According to r2SCAN+rVV10, Ba₅AuBi₂O (P4/mmm) has a σ_abs/V for a small spherical nanoparticle in water at λ = 400–700 nm of 14 μm²/μm³ and a σ_abs/V for a small spherical nanoparticle in water at λ = 700–1350 nm of 3.8 μm²/μm³.
At the r2SCAN+rVV10 level, Y₅Se₇ (C2/m) shows a σ_abs/V for a small spherical nanoparticle in water at λ = 400–700 nm of 1.9 μm²/μm³ and a σ_abs/V for a small spherical nanoparticle in water at λ = 700–1350 nm of 7.1 μm²/μm³.
According to r²SCAN, MgRuPtGa (F4̄3m) has a σ_abs/V for a small spherical nanoparticle in water at λ = 400–700 nm of 19 μm²/μm³ and a σ_abs/V for a small spherical nanoparticle in water at λ = 700–1350 nm of 8.1 μm²/μm³.
At the r²SCAN level, Ce2Rh6H (Fm-3m) shows a σ_abs/V for a small spherical nanoparticle in water at λ = 400–700 nm of 12 μm²/μm³ and a σ_abs/V for a small spherical nanoparticle in water at λ = 700–1350 nm of 3.9 μm²/μm³.
At the r²SCAN level, Zr12TaIn3 (P4/mmm) shows a σ_abs/V for a small spherical nanoparticle in water at λ = 400–700 nm of 15 μm²/μm³ and a σ_abs/V for a small spherical nanoparticle in water at λ = 700–1350 nm of 4.3 μm²/μm³.
At the r²SCAN level, Ni2SeS (Cmm2) shows a σ_abs/V for a small spherical nanoparticle in water at λ = 400–700 nm of 41 μm²/μm³ and a σ_abs/V for a small spherical nanoparticle in water at λ = 700–1350 nm of 7.6 μm²/μm³.
According to r²SCAN, Li4RhH6 (R-3c) has a σ_abs/V for a small spherical nanoparticle in water at λ = 400–700 nm of 30 μm²/μm³ and a σ_abs/V for a small spherical nanoparticle in water at λ = 700–1350 nm of 19 μm²/μm³.
According to r²SCAN, BaAuIn₂Ga (I4mm) has a σ_abs/V for a small spherical nanoparticle in water at λ = 400–700 nm of 16 μm²/μm³ and a σ_abs/V for a small spherical nanoparticle in water at λ = 700–1350 nm of 5.8 μm²/μm³.
According to r²SCAN, LaPdZnAl₂ (Imm2) has a σ_abs/V for a small spherical nanoparticle in water at λ = 400–700 nm of 22 μm²/μm³ and a σ_abs/V for a small spherical nanoparticle in water at λ = 700–1350 nm of 5.0 μm²/μm³.
According to r²SCAN, Mg₄AgAu₃ (R3̄m) has a σ_abs/V for a small spherical nanoparticle in water at λ = 400–700 nm of 7.9 μm²/μm³ and a σ_abs/V for a small spherical nanoparticle in water at λ = 700–1350 nm of 2.3 μm²/μm³.
At the r²SCAN level, LaUBe₂₆ (F432) shows a σ_abs/V for a small spherical nanoparticle in water at λ = 400–700 nm of 14 μm²/μm³ and a σ_abs/V for a small spherical nanoparticle in water at λ = 700–1350 nm of 7.4 μm²/μm³.
According to r²SCAN, Ti3IrC (Imma) has a σ_abs/V for a small spherical nanoparticle in water at λ = 400–700 nm of 11 μm²/μm³ and a σ_abs/V for a small spherical nanoparticle in water at λ = 700–1350 nm of 4.9 μm²/μm³.
At the r²SCAN level, Zr₅PdBi₃ (P6₃/mcm) shows a σ_abs/V for a small spherical nanoparticle in water at λ = 400–700 nm of 14 μm²/μm³ and a σ_abs/V for a small spherical nanoparticle in water at λ = 700–1350 nm of 5.3 μm²/μm³.
According to r²SCAN, Ni₂Pt₂SnSi (P4mm) has a σ_abs/V for a small spherical nanoparticle in water at λ = 400–700 nm of 14 μm²/μm³ and a σ_abs/V for a small spherical nanoparticle in water at λ = 700–1350 nm of 4.5 μm²/μm³.
According to r²SCAN, CaPd₅Si (P4/mmm) has a σ_abs/V for a small spherical nanoparticle in water at λ = 400–700 nm of 16 μm²/μm³ and a σ_abs/V for a small spherical nanoparticle in water at λ = 700–1350 nm of 5.3 μm²/μm³.
At the r²SCAN level, La₄SiN₂ (Cmcm) shows a σ_abs/V for a small spherical nanoparticle in water at λ = 400–700 nm of 17 μm²/μm³ and a σ_abs/V for a small spherical nanoparticle in water at λ = 700–1350 nm of 6.5 μm²/μm³.
At the r²SCAN level, Li₂CdSb (Fm3̄m) shows a σ_abs/V for a small spherical nanoparticle in water at λ = 400–700 nm of 11 μm²/μm³ and a σ_abs/V for a small spherical nanoparticle in water at λ = 700–1350 nm of 11 μm²/μm³.
At the r²SCAN level, Sr₂Pd₄GaSb₃ (P4̄m2) shows a σ_abs/V for a small spherical nanoparticle in water at λ = 400–700 nm of 34 μm²/μm³ and a σ_abs/V for a small spherical nanoparticle in water at λ = 700–1350 nm of 6.3 μm²/μm³.
According to r²SCAN, Zr₅Au₄In (P4/mmm) has a σ_abs/V for a small spherical nanoparticle in water at λ = 400–700 nm of 22 μm²/μm³ and a σ_abs/V for a small spherical nanoparticle in water at λ = 700–1350 nm of 6.2 μm²/μm³.
According to r²SCAN, NiRh₂S₂ (Ibam) has a σ_abs/V for a small spherical nanoparticle in water at λ = 400–700 nm of 12 μm²/μm³ and a σ_abs/V for a small spherical nanoparticle in water at λ = 700–1350 nm of 3.0 μm²/μm³.
According to r²SCAN, Sc₄NiRu₂Sn (R3̄m) has a σ_abs/V for a small spherical nanoparticle in water at λ = 400–700 nm of 14 μm²/μm³ and a σ_abs/V for a small spherical nanoparticle in water at λ = 700–1350 nm of 7.3 μm²/μm³.
According to r²SCAN, ZrTaNbIr (F4̄3m) has a σ_abs/V for a small spherical nanoparticle in water at λ = 400–700 nm of 11 μm²/μm³ and a σ_abs/V for a small spherical nanoparticle in water at λ = 700–1350 nm of 3.2 μm²/μm³.
At the r2SCAN+rVV10 level, ThSb (Fm-3m) shows a σ_abs/V for a small spherical nanoparticle in water at λ = 400–700 nm of 9.4 μm²/μm³ and a σ_abs/V for a small spherical nanoparticle in water at λ = 700–1350 nm of 16 μm²/μm³.
According to r²SCAN, Ni₁₂ZnB₅ (Immm) has a σ_abs/V for a small spherical nanoparticle in water at λ = 400–700 nm of 17 μm²/μm³ and a σ_abs/V for a small spherical nanoparticle in water at λ = 700–1350 nm of 4.2 μm²/μm³.
According to r²SCAN, FeNi₂Pt (P4/mmm) has a σ_abs/V for a small spherical nanoparticle in water at λ = 400–700 nm of 10 μm²/μm³ and a σ_abs/V for a small spherical nanoparticle in water at λ = 700–1350 nm of 3.4 μm²/μm³.
At the r²SCAN level, LaMg7Zn5 (Imm2) shows a σ_abs/V for a small spherical nanoparticle in water at λ = 400–700 nm of 10 μm²/μm³ and a σ_abs/V for a small spherical nanoparticle in water at λ = 700–1350 nm of 2.5 μm²/μm³.
At the r²SCAN level, MnAuAl₂ (P4/mmm) shows a σ_abs/V for a small spherical nanoparticle in water at λ = 400–700 nm of 18 μm²/μm³ and a σ_abs/V for a small spherical nanoparticle in water at λ = 700–1350 nm of 5.9 μm²/μm³.
According to r²SCAN, Pd₇CuAg₄ (P3̄m1) has a σ_abs/V for a small spherical nanoparticle in water at λ = 400–700 nm of 20 μm²/μm³ and a σ_abs/V for a small spherical nanoparticle in water at λ = 700–1350 nm of 4.6 μm²/μm³.
According to r²SCAN, Mg₃Ni (P4₂/mnm) has a σ_abs/V for a small spherical nanoparticle in water at λ = 400–700 nm of 15 μm²/μm³ and a σ_abs/V for a small spherical nanoparticle in water at λ = 700–1350 nm of 6.1 μm²/μm³.
According to r²SCAN, K2Tl(CO3)2 (C2/m) has a σ_abs/V for a small spherical nanoparticle in water at λ = 400–700 nm of 7.2 μm²/μm³ and a σ_abs/V for a small spherical nanoparticle in water at λ = 700–1350 nm of 19 μm²/μm³.
At the r²SCAN level, ScTi5Ru6 (Immm) shows a σ_abs/V for a small spherical nanoparticle in water at λ = 400–700 nm of 7.1 μm²/μm³ and a σ_abs/V for a small spherical nanoparticle in water at λ = 700–1350 nm of 2.9 μm²/μm³.
At the r²SCAN level, Pd₄Pt₂Zn (C2/m) shows a σ_abs/V for a small spherical nanoparticle in water at λ = 400–700 nm of 14 μm²/μm³ and a σ_abs/V for a small spherical nanoparticle in water at λ = 700–1350 nm of 2.7 μm²/μm³.